{"formula": "L21 Ni2TiSn", "case": "DFT-r2SCAN optimised crystal structure", "xc": "r2SCAN + spin-orbit coupling", "remark": "the lattice has imaginary phonons at 295 K in one or more functionals", "average Fermi velocity [×10⁵ m/s]": 3.71}
{"formula": "CH3NCH(a) → CH2NCH(a) + H(a) on the Si-terminated (111) face of CoSi2", "xc": "harmonic transition-state theory on RPBE//rev-vdW-DF2", "log10 kf(200 °C) in s⁻¹": -2.5, "log10 kf(300 °C) in s⁻¹": 0.0, "log10 kf(400 °C) in s⁻¹": 1.8, "log10 of the reverse reaction rate per site in s⁻¹ at unit coverages and 300 °C": 7.6}
{"formula": "P substitution for Al at the (101)[010] symmetric tilt GB in CuAl2 (θ phase)", "case": "0.92 nm² per solute atom", "xc": "RPBE", "remark": "not checked against measurements; a lower structure of the clean boundary exists", "Rice-Wang embrittlement energy per solute atom, signed negative for embrittlers and positive for cohesion enhancers, solute at its lowest-energy site on either fracture surface [eV]": -0.66}
{"formula": "hydrogen-terminated Si(001)-2×1 surface, in-plane strain −3.0% (positive = tensile)", "case": "reaction Si3H8(g) + H* → SiH3* + Si2H6(g) (exchange with a surface group; the molecule's Si atom gives one of its own H atoms to the leaving group, and takes the surface's) at a surface Si atom, 2.22 nm² slab cell", "xc": "transition-state theory on HSE06-D3(BJ)//r2SCAN+rVV10", "remark": "not checked against measurements; a higher saddle may lie on the way; a lower path may exist", "log10 of the reaction rate per free site in s⁻¹ from the gas at 1 Torr and 400 °C": -9.1, "log10 of the reaction rate per free site in s⁻¹ from the gas at 1 Torr and 600 °C": -6.6, "log10 of the reaction rate per free site in s⁻¹ from the gas at 1 Torr and 800 °C": -5.0, "log10 of the reaction rate per free site in s⁻¹ from the gas at 1 Torr and 1000 °C": -3.9, "log10 of the rate constant in s⁻¹ from the adsorbed state at 400 °C": -1.5, "log10 of the rate constant in s⁻¹ from the adsorbed state at 600 °C": 1.8}
{"formula": "a-InGaZnO4 cooled at a rate of 270 × 10¹² K/s", "case": "O atom (bonded to 1 In and 2 Ga at 1.84 to 2.09 Å), defect-free, melt-quenched sample 5", "xc": "LAK on r2SCAN geometries", "remark": "such values missed their lab check; a learned potential made the glass", "¹⁷O NMR quadrupolar coupling parameter C_Q [MHz]": 5.03}
{"formula": "gas-phase reaction Hf(NH2)(NMe2)3 → Hf(NH2)(NMe2)2 + NMe2", "xc": "ωB97M(2)//PBE0-D3(BJ)", "remark": "not checked against measurements", "ΔH_diss(298 K) of the bond [kJ/mol]": 394.5}
{"formula": "Co(CH2CHCH2)(CO)2 adsorbed on Co/Si-terminated CoSi(100)", "xc": "rev-vdW-DF2", "adsorbate net charge from Bader charge analysis [e]": -0.64, "adsorption-induced work function shift Δφ for a surface area of 1.17 nm² per adsorbate [eV]": 0.27, "wavenumber of the stiffest harmonic adsorbate mode [cm⁻¹]": 3083}
{"formula": "Al0.67Sc0.33N (wurtzite), Ga content 8.33% of cation sites", "case": "zero stress, one Al28Sc16Ga4N48 special quasirandom structure (SQS), single-domain", "xc": "PBEsol", "remark": "not checked against measurements", "second-order elastic constant C11 [GPa]": 293, "second-order elastic constant C12 [GPa]": 148, "second-order elastic constant C13 [GPa]": 131, "second-order elastic constant C33 [GPa]": 190, "second-order elastic constant C44 [GPa]": 93}
{"formula": "O substitutional at the S site of freestanding single-layer 1T-PtS2", "xc": "rev-vdW-DF2", "remark": "such values missed their lab check", "trap level Et − Ev (0/−) [eV]": 2.08, "trap depth Ec − Et (0/−) [eV]": -0.32, "ε(0/-1) − E_vac [eV]": -4.48}
{"formula": "aqueous conversion of [Ru(C10H12N2O8)(H2O)]⁻ (octahedral, doublet, ligand bound by 2 amine N and 3 carboxyl O) to [Ru(C10H12N2O8)]⁻ (octahedral, doublet, ligand bound by 2 amine N and 4 carboxyl O)", "case": "balanced by liquid water; ligand, in any protonation state: ethylenediaminetetraacetate", "xc": "LC-ωPBE-D3(BJ)/SMD//B3LYP-D4 with no outer waters", "remark": "not checked against measurements", "standard Gibbs energy difference (products − reactants) at 25 °C [kJ/mol]": -18.5}
{"formula": "amorphous InZnO_x (In/Zn = 1/1)", "case": "In atom (bonded to 6 O at 2.11 to 2.35 Å), defect-free, melt-quenched sample 4", "xc": "HSE06 on r2SCAN geometries", "remark": "such values missed their lab check, which had only other elements; a learned potential made the glass", "nuclear quadrupole interaction constant C_Q(¹¹⁵In) [MHz]": -134}
{"formula": "amorphous In-Ga-Zn oxide (In:Ga:Zn = 10:1:1)", "case": "In atom (bonded to 5 O; 3.56 Å from the defect) at interstitial H (charge -1; as H on metal; nearest metals In at 1.8 Å, In at 2.1 Å, Ga at 2.9 Å, In at 3.6 Å and In at 3.7 Å)", "xc": "HSE06 on r2SCAN geometries", "remark": "such values missed their lab check, which had only other elements; a learned potential made the glass; usually not the lowest form at this charge", "nuclear quadrupole interaction constant C_Q(¹¹⁵In) [MHz]": 263}